r2SCAN+U predicts that a (210)-oriented surface of orthorhombic RbBaMnO<sub>4</sub> (Pnma) (O termination above O, from the bulk band edges) has an ionization potential of 4.99 eV.
hybrid DFT (HSE06) gives a (10-11)-oriented surface of rhombohedral LuNb<sub>6</sub>Cl<sub>18</sub> (R-3) (Cl termination above Lu, from the bulk band edges) an ionization potential of 5.87 eV.